DFT results

Formula	Case	Theory	Remark	Result
a-InGaZnO4 (cooling rate 3 K/ps)	O atom (neighbours Ga at 1.82 Å (which has 4 O), Ga at 1.86 Å (4 O), In at 2.23 Å (6 O)), pristine, quenched model 4, 1 eV broadening, energies calibrated against the measured ZnO peak	r²SCAN with a full core hole	such values missed their lab check; a learned potential made the glass	onset of the O K-edge absorption (where the cross-section reaches 0.25 Mb) 532.23 eV; centroid of the O K-edge absorption (over 528 to 548 eV) 538.71 eV; peak energy of the O K-edge absorption (1st of 4 peaks) 535.2 eV; peak energy of the O K-edge absorption (2nd of 4 peaks) 537.3 eV; peak energy of the O K-edge absorption (3rd of 4 peaks) 538.4 eV; peak energy of the O K-edge absorption (4th of 4 peaks) 545.4 eV
amorphous In-Ga-Zn-O (In:Ga:Zn = 1:2:1)	O atom (neighbours Ga at 1.85 Å (which has 4 O), Ga at 1.86 Å (4 O), Ga at 2.01 Å (6 O)), pristine, quenched model 3, 1 eV broadening, energies calibrated against the measured ZnO peak	r²SCAN with a full core hole	such values missed their lab check; a learned potential made the glass	onset of the O K-edge absorption (where the cross-section reaches 0.25 Mb) 532.32 eV; centroid of the O K-edge absorption (over 528 to 548 eV) 538.91 eV; peak energy of the O K-edge absorption (1st of 2 peaks) 535.6 eV; peak energy of the O K-edge absorption (2nd of 2 peaks) 542.1 eV
amorphous In-Ga-Zn-O (In:Ga:Zn = 1:3:6)	O atom (of a hydroxyl; neighbours Ga at 1.89 Å (which has 4 O), Zn at 2.00 Å (4 O); H at 0.969 Å; 0.97 Å from the defect) at interstitial H (charge +1; as a hydroxyl; nearest metals Ga at 2.4 Å, Zn at 2.4 Å, Ga at 2.6 Å, In at 2.9 Å and Ga at 3.1 Å), 1 eV broadening, energies calibrated against the measured ZnO peak	r²SCAN with half a core hole	such values missed their lab check; a learned potential made the glass	onset of the O K-edge absorption (where the cross-section reaches 0.25 Mb) 534.30 eV; centroid of the O K-edge absorption (over 528 to 548 eV) 540.27 eV; peak energy of the O K-edge absorption (1st of 2 peaks) 537.7 eV; peak energy of the O K-edge absorption (2nd of 2 peaks) 539.7 eV
amorphous In-Ga-Zn-O (In:Ga:Zn = 1:3:2)	mean spectrum of 8 random O atoms, pristine, quenched model 3, 1 eV broadening, energies calibrated against the measured ZnO peak	LAK with a full core hole on r²SCAN geometries	such values missed their lab check; a learned potential made the glass	onset of the O K-edge absorption (where the cross-section reaches 0.25 Mb) 531.94 eV; centroid of the O K-edge absorption (over 528 to 548 eV) 538.55 eV; peak energy of the O K-edge absorption (1st of 3 peaks) 534.5 eV; peak energy of the O K-edge absorption (2nd of 3 peaks) 537.6 eV; peak energy of the O K-edge absorption (3rd of 3 peaks) 540.5 eV
amorphous In-Zn oxide (In:Zn = 1:1)	O atom (neighbours Zn at 1.88 Å (which has 4 O), Zn at 2.02 Å (4 O), In at 2.06 Å (5 O), Zn at 2.25 Å (5 O)), defect-free, quenched sample 4, 1 eV broadening, energy scale calibrated to ZnO's measured peak	LAK with a full core hole on r²SCAN geometries	such values missed their lab check; a learned potential made the glass	onset of the O K-edge absorption (where the cross-section reaches 0.25 Mb) 531.43 eV; centroid of the O K-edge absorption (over 528 to 548 eV) 538.46 eV; peak energy of the O K-edge absorption (1st of 4 peaks) 533.7 eV; peak energy of the O K-edge absorption (2nd of 4 peaks) 535.3 eV; peak energy of the O K-edge absorption (3rd of 4 peaks) 537.2 eV; peak energy of the O K-edge absorption (4th of 4 peaks) 546.1 eV
amorphous In-Ga oxide (In:Ga = 1:1)	O atom (neighbours Ga at 1.83 Å (which has 4 O), Ga at 1.83 Å (4 O), In at 2.27 Å (6 O)), defect-free, quenched sample 3, 1 eV broadening, energy scale calibrated to ZnO's measured peak	LAK with a full core hole on r²SCAN geometries	such values missed their lab check; a learned potential made the glass	onset of the O K-edge absorption (where the cross-section reaches 0.25 Mb) 532.12 eV; centroid of the O K-edge absorption (over 528 to 548 eV) 538.63 eV; peak energy of the O K-edge absorption (1st of 3 peaks) 534.4 eV; peak energy of the O K-edge absorption (2nd of 3 peaks) 537.2 eV; peak energy of the O K-edge absorption (3rd of 3 peaks) 540.0 eV
amorphous In-Ga-Zn-O (In:Ga:Zn = 5:1:6)	O atom (neighbours Zn at 1.91 Å (which has 4 O), Zn at 1.95 Å (4 O), Zn at 1.96 Å (5 O), Zn at 2.34 Å (5 O)), pristine, quenched model 1, 1 eV broadening, energies calibrated against the measured ZnO peak	r²SCAN with half a core hole	such values missed their lab check; a learned potential made the glass	onset of the O K-edge absorption (where the cross-section reaches 0.25 Mb) 531.61 eV; centroid of the O K-edge absorption (over 528 to 548 eV) 538.82 eV; peak energy of the O K-edge absorption (1st of 2 peaks) 534.6 eV; peak energy of the O K-edge absorption (2nd of 2 peaks) 545.5 eV
non-crystalline In-Ga oxide of metal composition In:Ga = 3:1	O atom (neighbours In at 2.07 Å (which has 4 O), In at 2.15 Å (6 O), In at 2.20 Å (6 O); 2.83 Å from the defect) at an O vacancy (charge 0; the missing O was bonded to 2 In and 1 Ga; nearest metals Ga at 1.6 Å, In at 2.0 Å, In at 2.2 Å, Ga at 3.0 Å and In at 3.5 Å), 1 eV broadening, energies calibrated against the measured ZnO peak	LAK with a full core hole on r²SCAN geometries	such values missed their lab check; a learned potential made the glass	onset of the O K-edge absorption (where the cross-section reaches 0.25 Mb) 531.01 eV; centroid of the O K-edge absorption (over 528 to 548 eV) 538.11 eV; peak energy of the O K-edge absorption (1st of 3 peaks) 532.8 eV; peak energy of the O K-edge absorption (2nd of 3 peaks) 539.6 eV; peak energy of the O K-edge absorption (3rd of 3 peaks) 543.8 eV
amorphous In-Ga-Zn oxide (In:Ga:Zn = 2:2:1)	O atom (neighbours Ga at 1.86 Å (which has 5 O), Ga at 1.88 Å (4 O), Zn at 2.13 Å (5 O)), defect-free, quenched sample 2, 1 eV broadening, energy scale calibrated to ZnO's measured peak	LAK with a full core hole on r²SCAN geometries	such values missed their lab check; a learned potential made the glass	onset of the O K-edge absorption (where the cross-section reaches 0.25 Mb) 532.02 eV; centroid of the O K-edge absorption (over 528 to 548 eV) 538.54 eV; peak energy of the O K-edge absorption (1st of 4 peaks) 533.8 eV; peak energy of the O K-edge absorption (2nd of 4 peaks) 536.4 eV; peak energy of the O K-edge absorption (3rd of 4 peaks) 538.4 eV; peak energy of the O K-edge absorption (4th of 4 peaks) 545.8 eV
amorphous In-Ga-Zn-O (In:Ga:Zn = 2:1:1)	O atom (of a hydroxyl; neighbours In at 2.22 Å (which has 5 O), In at 2.30 Å (6 O), In at 2.45 Å (6 O); H at 0.986 Å; 0.99 Å from the defect) at interstitial H (charge +1; as a hydroxyl; nearest metals In at 2.6 Å, Ga at 2.6 Å, In at 2.6 Å, Ga at 2.6 Å and In at 2.9 Å), 1 eV broadening, energies calibrated against the measured ZnO peak	LAK with a full core hole on r²SCAN geometries	such values missed their lab check; a learned potential made the glass; includes a lasting rearrangement of the glass	onset of the O K-edge absorption (where the cross-section reaches 0.25 Mb) 533.20 eV; centroid of the O K-edge absorption (over 528 to 548 eV) 538.95 eV; peak energy of the O K-edge absorption (1st of 2 peaks) 535.4 eV; peak energy of the O K-edge absorption (2nd of 2 peaks) 538.2 eV
amorphous In-Ga-Zn-O (In:Ga:Zn = 3:1:1)	O atom (neighbours Ga at 1.85 Å (which has 4 O), In at 2.15 Å (6 O), In at 2.18 Å (6 O); 3.21 Å from the defect) at an O vacancy (charge 0; the missing O was bonded to 2 In and 1 Ga; nearest metals Ga at 1.6 Å, In at 1.9 Å, In at 2.6 Å, In at 3.5 Å and In at 3.7 Å), 1 eV broadening, energies calibrated against the measured ZnO peak	LAK with a full core hole on r²SCAN geometries	such values missed their lab check; a learned potential made the glass; it may ionize in a larger cell	onset of the O K-edge absorption (where the cross-section reaches 0.25 Mb) 531.84 eV; centroid of the O K-edge absorption (over 528 to 548 eV) 538.28 eV; peak energy of the O K-edge absorption (1st of 3 peaks) 533.5 eV; peak energy of the O K-edge absorption (2nd of 3 peaks) 536.2 eV; peak energy of the O K-edge absorption (3rd of 3 peaks) 538.2 eV
amorphous In-Ga-Zn-O (In:Ga:Zn = 1:1:2)	O atom (neighbours Ga at 1.80 Å (which has 4 O), Zn at 1.87 Å (4 O), In at 2.14 Å (6 O)), pristine, quenched model 4, 1 eV broadening, energies calibrated against the measured ZnO peak	LAK with a full core hole on r²SCAN geometries	such values missed their lab check; a learned potential made the glass	onset of the O K-edge absorption (where the cross-section reaches 0.25 Mb) 532.17 eV; centroid of the O K-edge absorption (over 528 to 548 eV) 538.54 eV; peak energy of the O K-edge absorption (1st of 4 peaks) 534.5 eV; peak energy of the O K-edge absorption (2nd of 4 peaks) 537.8 eV; peak energy of the O K-edge absorption (3rd of 4 peaks) 539.6 eV; peak energy of the O K-edge absorption (4th of 4 peaks) 543.6 eV